Within MACE-MPA-0 (machine-learned potential), hexagonal SiP2O7 (space group P6_3/m) (biaxially strained by +1% in the (0001) plane) is found to have an E_strain of 1.125 meV per atom and a mean in-plane stress (negative in compression) of 1.509 GPa. orthorhombic Ti3VRu2Si4 (space group Amm2) (+3% strain applied along the [010] axis) was studied in MACE-MPA-0 (machine-learned potential) (remark: doubtful: it relaxed to a cell whose proportions differ from the given one's by over 8%), where its E_strain equals 8.988 meV per atom and its σ_uniaxial (tensile > 0) equals 6.611 GPa. tetragonal SrSnO3 (space group I4/mcm) (+3% biaxial strain in the (001) plane, other dimensions held) was studied in SevenNet-0 (machine-learned potential), where its E_strain equals 22.18 meV per atom and its mean in-plane stress (negative in compression) equals 8.121 GPa. Within DFT (r2SCAN), orthorhombic HgGeSe (space group Pmn2_1) (biaxially strained by +2.4% in the (001) plane) (remark: doubtful: it relaxed to a cell whose proportions differ from the given one's by over 8%) is found to have an E_strain of 3.083 meV per atom and a mean in-plane stress (negative in compression) of 0.807 GPa. Within MACE-MPA-0 (machine-learned potential), InAl4As4Sb (space group I-4m2) (+2.4% biaxial strain in the (001) plane) is found to have an E_strain of 6.377 meV per atom and a mean in-plane stress (negative in compression) of 1.612 GPa. Ca2AuO2Cl (space group R-3m) (+2% biaxial strain in the (0001) plane, other dimensions held) was studied in MACE-MPA-0+D3(BJ) (machine-learned potential), where its E_strain equals 7.314 meV per atom and its mean in-plane stress (negative in compression) equals 2.979 GPa. Within DFT (r2SCAN), YNbSe4 (space group C2/c) (+2.25% biaxial strain in the (100) plane, other dimensions held) is found to have an E_strain of 10.83 meV per atom and a mean in-plane stress (negative in compression) of 3.028 GPa. Within PET-OMat-S (machine-learned potential), FeSi-type CoGe (biaxially strained by +0.75% in the (111) plane) is found to have an E_strain of 1.199 meV per atom and a mean in-plane stress (negative in compression) of 2.053 GPa.